Simulation summary

amorphous Si3N4 surface with 4.3 NH2 nm⁻² and 4.3 NH nm⁻², reaction CoCp(CO)2 → Co(C5H5)(CO)* + CO (CoCp(CO)2 = dicarbonyl(cyclopentadienyl)cobalt), A = 1.16 nm² per cell / rev-vdW-DF2//r2SCAN+rVV10 (remark: r2SCAN+rVV10 missed its lab check on barriers; a spin crossing wasn't calculated; its edge-sharing tetrahedra may be unusually reactive; its electronic state is in doubt; one patch of a glass that a learned potential made; the slab has a lower form) / activation barrier (from the adsorbed state): 1.55 eV / transition-state energy (relative to the separated reactants): 0.91 eV
the reaction Si(CH3)2(N(C(CH3)(NCH3))(CH3))* → Me-amd* + Si(CH3)2* on Ni(111), Me-amd: N,N'-dimethylacetamidinate / harmonic transition-state theory on RPBE//rev-vdW-DF2 / log10 of the forward rate constant in s⁻¹ (200 °C): 10.8 / log10 of the forward rate constant in s⁻¹ (300 °C): 11.2 / log10 of the forward rate constant in s⁻¹ (400 °C): 11.5 / log10 of the backward rate constant in s⁻¹ (300 °C, per site at unit coverages): 7.3
molecular O2 interstitial defect in amorphous InGaO (In/Ga = 3/1), void-adjacent site where it sits as triplet O2 in charge state 0, neither O bonded to a metal / HSE06 (remark: a learned potential made the glass; not checked against measurements, and a related check on crystals missed; one site in one model) / transition level below conduction band (0/-2): 0.28 eV / transition level below conduction band (0/-1): 0.14 eV / transition level below conduction band (-1/-2): 0.41 eV
fluorinated wurtzite ZnO(10-10), with 11.9 F per nm², surface Zn atom (bonded to 3 F and O, and to Cl of the adsorbate; 1.4 Å below the adsorbate-free surface's top heavy atom; Zn-F 1.94 to 2.03 Å, Zn-O 2.09 Å, Zn-adsorbate Cl 2.45 Å) beside reacted HfCl4 (split into Cl3Hf (on F, O and Zn) and Cl (on Zn)), at a coverage of 0.75/nm² / r2SCAN ΔSCF on r2SCAN+rVV10 geometries (remark: its lab check passed, but had no case like this; the surface is metastable, as it has a lower form; other products may be lower) / core-level Zn 2p3/2 binding-energy shift (relative to the substrate's own line): 0.45 eV / initial-state part of the Zn 2p3/2 shift (relative to the substrate's own line): -0.33 eV / final-state (screening) part of the Zn 2p3/2 shift (relative to the substrate's own line): 0.78 eV
gas-phase dissociative ionization e⁻ + SnMeI3 → SnMeI2 + I⁺ + 2 e⁻ / B2GP-PLYP-D3(BJ)//ωB97X-D3(BJ) (remark: not checked against measurements) / thermochemical threshold energy at 0 K: 12.84 eV
amorphous In-Ga oxide (In:Ga = 1:2), In atom (bonded to 4 O at 2.02 to 2.13 Å), defect-free, quenched sample 1 / r2SCAN (remark: such values missed their lab check, which had only other elements; a learned potential made the glass; the sign means little, as η is near 1) / quadrupole coupling C_Q of ¹¹⁵In: 262 MHz / field-gradient asymmetry η: 0.92
Si0.5Ge0.5(100)-(2×1), with one F on each dimer atom, etch step (*Ge)(*Si)SiF2 + HF(g) → (*Ge)SiF3 + *SiH (HF breaking the Si-Si back bond; once the site has reacted with 1 F2), at the Si that starts bonded to F at 1.59, F at 1.59, Si at 2.34 and Ge at 2.38 Å, whose 2.34 Å bond breaks, 1.22 nm² cell / r2SCAN+rVV10 (remark: one random arrangement of the alloy) / Si-F distance at the transition state (a bond that the reaction forms): 1.79 Å / Si-H distance at the transition state (a bond that the reaction forms): 1.90 Å / F-H distance at the transition state (a bond that the reaction breaks): 1.10 Å / Si-Si distance at the transition state (a bond that the reaction breaks): 2.83 Å / lower bound on the transition state's imaginary frequency: 721 cm-1
gas-phase reaction AlMe2(NEt2) → AlMe(NEt2) + Me / ωB97M(2)//PBE0-D3(BJ) (remark: not checked against measurements) / bond dissociation enthalpy at 298 K: 354.9 kJ/mol
F interstitial in amorphous InGaZnO4 (cooling rate 270 K/ps), fluoride site at q = -1, F–In bond lengths 2.15, 2.16 and 2.55 Å, EF at the CBM, referenced to ½F2 / HISS (remark: a learned potential made the glass; not checked against measurements; one site in one model) / formation energy (charge -1): -4.20 eV
amorphous oxide of In and Ga in the atomic ratio 2:1, Ga atom (bonded to 4 O; 2.77 Å from the defect) at an O vacancy holding one H (charge -1; as H on metal; the missing O was bonded to 3 In and 1 Ga; nearest metals In at 1.7 Å, Ga at 2.2 Å, In at 2.2 Å, Ga at 2.5 Å and Ga at 3.5 Å) / r2SCAN (remark: such values missed their lab check; a learned potential made the glass; metals trap two of the electrons, and in HSE06 such forms are almost never as stable as charge +1; the sign means little, as η is near 1) / quadrupole coupling C_Q of ⁷¹Ga: -14.7 MHz / field-gradient asymmetry η: 0.91
silicon, complex formed by an iron interstitial defect and substitutional boron, charge +1, spin 2, about Cs symmetry, nucleus: Si with 4 Si at 2.36 to 2.40 Å and 1 Fe at 2.87 Å, 2.87 Å from the atom with the most spin, mean of 2 alike / DD-PBE0 on HSE06 geometries / net spin on the atom (in its Voronoi cell): 0.006 electrons
a free-standing (010) film of 4 cation layers cut from antipolar orthorhombic (Pbca) ZrO2, indexed on a 10.1 × 5.3 × 5.1 Å cell, bare / one-shot HSE06 on r2SCAN+rVV10 orbitals and geometries (remark: not checked against measurements) / surface energy (mean of both faces): 1.51 J/m² / energy relative to the bulk monoclinic (P21/c) phase: 658.1 meV per cation / energy of the crystal that it was cut from relative to the bulk monoclinic (P21/c) phase: 54.5 meV per cation
baddeleyite-type hafnium oxide, cobalt interstitial defect, spin magnetic moments of 1 and 0 μB in charge states -2 and -3, respectively / HSE06 (remark: one charge is never the lowest (negative U); may be a broken-symmetry spin state; such values missed their lab check) / relaxation energy (charge -2, from the geometry of charge -3): 0.86 eV / Huang Rhys factor (charge -2, from the geometry of charge -3): 28 / effective phonon energy (charge -2, along the -2/-3 configuration coordinate): 23 meV / relaxation energy (charge -3, from the geometry of charge -2): 0.85 eV / Huang Rhys factor (charge -3, from the geometry of charge -2): 27 / effective phonon energy (charge -3, along the -2/-3 configuration coordinate): 24 meV
thermal ALD of Al3Ta on Al-terminated Al3Ta(110) from Ta(CH3O)5, then Al(CH3CH(CH2)CH3)3, doses: 10 Pa for 2 s then 100 Pa for 10 s, with 5 s purges / a mean-field microkinetic model on rev-vdW-DF2 (worse than guessing on published processes) (remark: this model missed its lab check; the model has no sink for the precursor's carbon, so any that stays limits growth; saturation is unsure, as dense layers rebuild the surface; by-products leave only because the model's crowding weakens their binding; growth, off the film's composition, with solid Al2O3 favoured; the co-reactant alone keeps depositing its own metal) / net Al growth per cycle (100 °C): 9.8 atoms/nm² / net Ta growth per cycle (100 °C): 0.24 atoms/nm²
OH-terminated amorphous Al2O3 (7.2 OH nm⁻²), Al atom (bonded to C and 2 Cl, and to O of the surface) of intact adsorbed AlMeCl2, at a coverage of 0.90/nm² / PBEsol ΔSCF on r2SCAN+rVV10 geometries (remark: its lab check passed, but had no case like this; one small patch, and a learned potential made the glass; the surface is metastable, as it has a lower form) / core-level Al 2p3/2 binding-energy shift (relative to the substrate's own line): 0.42 eV
Ru (0001), bare, reaction BuCHCH2 → C6H11* + H* (by C-H scission; BuCHCH2 = 1-hexene), supercell area 1.01 nm², p_gas = 10 Pa / transition-state theory on optB88-vdW//r2SCAN+rVV10 (remark: r2SCAN+rVV10 missed its lab check on sticking probabilities) / Arrhenius activation energy of the reaction from the adsorbed state (250 °C): 0.22 eV / log10 of the rate constant of the reaction from the adsorbed state in s⁻¹ (250 °C): 11.2 / log10 of the reverse rate constant in s⁻¹ (250 °C): 7.2 / log10 of the reaction probability per collision (250 °C): 0.0
Rh(CO)3 + Cl⁻ channel of DEA to gaseous RhCl(CO)3 / PBE0-D3(BJ)//ωB97X-D3(BJ) (remark: not checked against measurements) / thermochemical threshold energy at 0 K: 0.09 eV
iridium (space group Fm-3m), N at a vacancy trap site, equilibrated vacancies, P_N2 = 1 bar, provided no compound phase forms / r2SCAN (remark: not checked against measurements) / log10 of the solubility in N atoms per host atom (100 °C): -54.6 / log10 of the solubility in N atoms per host atom (400 °C): -31.8 / log10 of the solubility in N atoms per host atom (800 °C): -21.2
(Al, H) co-doped anatase TiO2 (1 Al_Ti + 1 H_i in 16 f.u.), stress-free, lowest-energy arrangement identified / PBEsol (remark: the same calculation in r2SCAN+rVV10 missed its lab check; the rutile cell can't hold a distortion that may lower it; these methods wrongly put other TiO2 phases below rutile) / energy relative to the rutile phase: -45.6 meV per formula unit
Si2N2O on Si(001), Si dangling bond (backed by three Si, a centre of the Pb family) near the interface, 0.8 Å into the Si from interface 1, total charge 0, reaction: Si• + H2 → Si-H + H / r2SCAN (remark: one path at one site in one model; the released atom ends up bonded, not free; an end point may not be fully relaxed; more than one step, with one saddle converged; the path dips below its start; the same calculation in HSE06 missed its lab check) / forward barrier: 0.95 eV
an O vacancy near the interface of amorphous ZrO2 on amorphous Al2O3, 5.4 Å into the amorphous ZrO2 from interface 1, at a site bonded to 3 Zr / HISS (remark: one site in one model; shallow levels aren't counted; a lower structure may be missing) / stable charge with the Fermi level at the VBM of amorphous ZrO2: 2 e / stable charge with the Fermi level at the CBM of amorphous ZrO2: 0.00 e
Si-C bond breaking by OH⁻ in the water-solvated SiF3-CH3 cluster model of a low-permittivity organosilicate, 1 further explicit water, etchant at 1 mol/L, associative path / ωB97M-V/C-PCM//B3LYP-D4 (remark: this method missed its lab check; the change with temperature is unreliable; with so few waters the separated reactants lie too high, so the etchant seems too reactive) / log10 of the Eyring rate per bond in s⁻¹ (80 °C, 1 mol/L of etchant): -9.1
gallium nitride, complex formed by a vacant nitrogen site and cadmium replacing gallium, spin magnetic moments of 1 and 0 μB in charge states +1 and 0, respectively / HSE06 (remark: one charge is never the lowest (negative U); such barriers missed their lab check, and real ones can be far lower) / classical capture barrier from the configuration-coordinate curves (electron capture at charge +1): 0.85 eV / Marcus capture barrier (electron capture at charge +1): 1.10 eV / classical capture barrier from the configuration-coordinate curves (hole capture at charge 0): 0.00 eV / Marcus capture barrier (hole capture at charge 0): 0.01 eV
W (110), bare, reaction [C5H7O2]* + Mo(CO)6 → [C5H7O2]Mo(CO)5* + CO at a full inhibitor layer of acetylacetone (enol) (bound by Hacac → C5H7O2* + ½ H2; 2.7 per nm²), supercell area 1.48 nm², p_gas = 10 Pa / transition-state theory on rev-vdW-DF2//r2SCAN+rVV10 (remark: not checked against measurements; with estimated vibrations) / log10 of the net rate per site in s⁻¹, ignoring competing reactions (150 °C): -23.4 / log10 of the net rate per site in s⁻¹, ignoring competing reactions (250 °C): -19.4 / log10 of the net rate per site in s⁻¹, ignoring competing reactions (350 °C): -16.7